Calculated properties

Task: estimate the scalar-relativistic r2SCAN result for an isolated system of one neutral titanium atom and one neutral silver atom (lowest electronic state found, spin-unrestricted).
Answer: net number of unpaired spins (0.6 Å apart) 3, net number of unpaired spins (0.7 Å apart) 3, net number of unpaired spins (0.8 Å apart) 3, net number of unpaired spins (0.9 Å apart) 3, net number of unpaired spins (1 Å apart) 3 and net number of unpaired spins (1.1 Å apart) 3

Task: estimate the transition-state theory on r2SCAN+rVV10 (no better than guessing on published processes) result for the initial uptake of bis(ethylcyclopentadienyl)ruthenium after the inhibitor acetic acid (100 Pa; a layer with a one-molecule gap in each cell wherever it stays) on bare Ru(0001) versus β-Si3N4(0001) with 6.0 OH and 6.0 NH per nm² (precursor at 10 Pa) (remark: this method missed its lab check on sticking probabilities; first steps on ideal surfaces, not a film's selectivity; the slab has a lower form; this approach missed its lab check on selectivity; uptake on Ru(0001) is rough).
Answer: log10 of the uptake rate on Ru(0001) over that on hydroxylated Si3N4 (150 °C) 15.0, log10 of the uptake rate on Ru(0001) over that on hydroxylated Si3N4 (250 °C) 10.8 and log10 of the uptake rate on Ru(0001) over that on hydroxylated Si3N4 (350 °C) 8.1

Task: estimate the ωB97M-V without VV10//ωB97X-D3(BJ) result for gaseous SiBr(OMe)3 (name: bromotrimethoxysilane) (remark: not checked against measurements).
Answer: mean static electronic polarizability 13.8 Å³

Q: What does r2SCAN+rVV10 give for the band of the O-H stretch of weakly hydrogen-bonded OH bonded to Si (one mode per cell) at the reacting site after the step O-H* + HfCp(NMe2)3 → O-Hf(C5H5)(NMe2)2* + HNMe2 on OH-terminated α-cristobalite SiO$_2$(101) with 4.9 single Si-OH groups per nm² (1.6 nm² cell) (remark: such values missed their lab check in r2SCAN+rVV10; the product may have lower forms)?
A: The harmonic wavenumber is 3718 cm-1 and the harmonic wavenumber with D in place of H is 2708 cm-1.

Q: What does DFT (r2SCAN) give for N_O in amorphous In-Zn oxide (In:Zn = 2:1) (charge -1, as a nitride ion, with N bonded to Zn at 2.02 Å, In at 2.11 Å, In at 2.12 Å, In at 2.14 Å) (remark: a learned potential made the glass; in a larger cell the conduction band may take its electrons)?
A: The highest harmonic wavenumber of the defect's atoms, with the host held is 660 cm-1 and the Bader charge of that N is -1.55 e.

Task: estimate the DFT (r2SCAN) result for La,Y-codoped polar orthorhombic (Pca2_1) ZrO$_2$ with La on 3.12% and Y on 3.12% of the cation sites and compensating vacancies on 1.56% of the O sites (stress-free, one quasi-random Zr30LaYO63 cell, uniform polarization reversal with oxygen crossing the cation planes, through Pbcm) (remark: not checked against measurements).
Answer: switching barrier 134.7 meV per formula unit, energy of the reversed state relative to the start, with the dopants left in place -3.3 meV per formula unit and spontaneous polarization (half the charge switched along c) 66.7 μC/cm²

Q: What does transition-state theory with Eckart tunneling on PW6B95-D3(BJ)//ωB97X-D3(BJ) give for the ZrCl$_3$ + HCl abstraction channel of the gas-phase H + ZrCl$_4$ reaction (remark: not checked against measurements)?
A: The log10 of the rate constant in cm³ molecule⁻¹ s⁻¹ (100 °C, high-pressure limit) is -16.3, the log10 of the rate constant in cm³ molecule⁻¹ s⁻¹ (200 °C, high-pressure limit) is -14.9, the log10 of the rate constant in cm³ molecule⁻¹ s⁻¹ (300 °C, high-pressure limit) is -14.0 and the log10 of the rate constant in cm³ molecule⁻¹ s⁻¹ (400 °C, high-pressure limit) is -13.3.

Q: What does scalar-relativistic r2SCAN give for an isolated pair of neutral Cu and Bi atoms (lowest electronic state found, the interaction energy over the bare nuclei's repulsion) (remark: not checked against measurements; lacks spin-orbit coupling, which matters here)?
A: The screening function (1.1 Å apart) is 0.00400, the screening function (1.2 Å apart) is 0.00273, the screening function (1.3 Å apart) is 0.00187, the screening function (1.4 Å apart) is 0.00126, the screening function (1.5 Å apart) is 0.000830 and the screening function (1.6 Å apart) is 0.000527.